DFT results

At the HSE06 on r2SCAN geometries level, an O atom (bonded to 2 Ga and 1 Zn; 2.82 Å from the defect) at interstitial H (charge -1; as a hydroxyl; nearest metals Ga at 2.5 Å, Ga at 2.5 Å, Ga at 2.6 Å, Ga at 3.0 Å and Ga at 3.1 Å) in amorphous GaZnO_x (Ga/Zn = 2/1) (remark: such values missed their lab check; a learned potential made the glass; metals trap two of the electrons; includes a lasting rearrangement of the glass; the sign means little, as η is near 1) shows a ¹⁷O quadrupolar coupling constant C_Q of -5.50 MHz.
According to harmonic transition-state theory on RPBE//rev-vdW-DF2, the loss of one H atom from adsorbed Si2H6 to the Mo(321) surface, leaving SiH3SiH2* and H*, at a chlorine precoverage of 7.2 atoms per nm² (1.11 nm² cell) (remark: the layer rearranges into a higher form than its reference, and a lower one may exist) has a log10 of the probability of reaction per impinging gas molecule at 300 °C, provided the layer does not block it of -11.4.
At the r²SCAN level, an In atom (bonded to 6 O; 3.20 Å from the defect) at interstitial H (charge -1; as H on metal; nearest metals In at 1.9 Å, Zn at 2.0 Å, In at 2.2 Å, In at 3.2 Å and In at 3.2 Å) in amorphous InZnO_x (In/Zn = 1/2) (remark: not checked against measurements; a learned potential made the glass; usually not the lowest form at this charge; without the cell's charged background, about 0.2 eV higher per unit of positive charge; with the core hole its sign may differ) shows an initial-state In 1s binding energy relative to the average for indium in the defect-free film of -0.14 eV and an initial-state chemical shift of the In 1s XPS binding energy from the same atom's defect-free value of -0.11 eV.
According to HSE06 on r2SCAN geometries, an In atom (bonded to 5 O; to 6 O without the defect; 2.80 Å from the defect) at an O vacancy holding two H (charge 0; as two H on metals; the missing O was bonded to 3 In and 1 Zn; nearest metals In at 2.2 Å, Zn at 2.2 Å, In at 2.3 Å, In at 2.5 Å and Ga at 3.2 Å) in amorphous indium gallium zinc oxide with an atomic ratio of In:Ga:Zn = 4:1:1 (remark: such values missed their lab check, which had only other elements; a learned potential made the glass) has a C_Q(¹¹⁵In) of 312 MHz.